Simulation summary

r²SCAN run on Ba3Mg4Ag4 in Immm, neutral Ba vacancy, Ba-rich growth conditions finished: formation energy E_f = 1.65 eV
r2SCAN+rVV10 run on RbSb2Se4 in P-1, neutral Se vacancy, Se-rich finished: formation energy E_f = 0.70 eV
r2SCAN+rVV10 run on Rb2Cu2SnTe4 in Ibam, neutral Cu vacancy, Cu-rich growth conditions finished: formation energy E_f = 0.31 eV
r2SCAN+U run on FeVMoO7 in P-1, neutral Mo vacancy, Mo-rich growth conditions finished: formation energy E_f = 9.62 eV
r2SCAN+rVV10 run on InGa3Se4 in P3m1, neutral Se vacancy, Se-rich finished: formation energy E_f = 1.76 eV
r2SCAN+rVV10 run on Y6Cu2Ag in P-62m, neutral Cu vacancy, Cu-rich growth conditions finished: formation energy E_f = 0.73 eV
r2SCAN+rVV10 run on Ag2SnTeS2 in Cmc21, neutral Ag vacancy, Ag-rich finished: formation energy E_f = 0.73 eV
r²SCAN run on majindeite (Mg2Mo3O8), neutral Mo vacancy, Mo-rich growth conditions finished: formation energy E_f = 4.13 eV
r2SCAN+rVV10 run on La3Bi2Te in Immm, neutral Te vacancy, Te-rich growth conditions finished: formation energy E_f = 4.80 eV
r2SCAN+rVV10 run on Mg2CdZnSe4 in I-42m, neutral Se vacancy, Se-rich finished: formation energy E_f = 3.69 eV
r²SCAN run on CuBeGaSe3 in Cm, neutral Cu vacancy, Cu-rich finished: formation energy E_f = 0.11 eV
r²SCAN run on BiMg2O4 in C2/m, neutral Bi vacancy, Bi-rich growth conditions finished: formation energy E_f = 1.87 eV